Calculated properties

compound; symmetry; case; method; remark; result
ordered Ga0.4Al0.6As0.6Sb0.4; I-4m2, no. 119; (100) surface, slab thickness = 8.3 Å; r2SCAN; -; surface energy γ 0.67 J/m^2
AlB3N2P2; Cm, no. 8; 2D sheet, 2 monolayers; HSE06+D3; -; cleavage energy 0.29 J/m^2
SrPt2In2; P2_1/m, no. 11; -; OFR2; doubtful: it includes the strain energy of another functional's geometry; enthalpy of formation -0.75 eV per atom
ZrSSe; P6_3mc, no. 186; S-site Te, 1/8 substitution; r2SCAN+D3(BJ); -; energy of substitution 1.38 eV
Ba4PtP; C2/c, no. 15; (001) surface, slab thickness = 6.3 Å; r2SCAN+SOC; doubtful: it includes the strain energy of another functional's geometry; surface energy γ 0.29 J/m^2
MnP-type nickel monosilicide; -; -; optB86b-vdW; -; density of electronic states g(E) within roughly 0.4 eV on either side of the Fermi level 0.277 states/eV per atom
Sc3NiC4; Immm; (100) surface, 3.4 Å film; r2SCAN; -; surface energy γ 1.99 J/m^2
Hf4Fe2PdPtSb4; I-4, no. 82; -; HSE06; -; calculated electronic band gap 1.41 eV
V9Ir; C2/m; (100) surface, 18.0 Å film; HSE06; -; density of electronic states g(E) within roughly 0.2 eV on either side of the Fermi level 0.840 states/eV per atom
Mg3YSc3; P63/m; -; r2SCAN; -; "a 8.804 angstrom; c-axis lattice parameter 5.258 angstrom; crystal density 2.792 g/cm³; mean NN distance 3.178 angstrom; closest atom–atom distance 3.163 angstrom"
Pd5Au2Zn2; C2/m, no. 12; (010) surface, slab thickness = 6.0 Å; SG4; doubtful: it includes the strain energy of another functional's geometry; surface energy γ 1.68 J/m^2
wurtzite gallium monoarsenide; -; Ga-site Pt, 6.25% Pt-doped; r2SCAN; -; "a 3.972 angstrom; c-axis lattice parameter 6.639 angstrom; mean dopant–neighbour distance over the 4 closest atoms 2.419 angstrom; volume change per atom -0.170 %"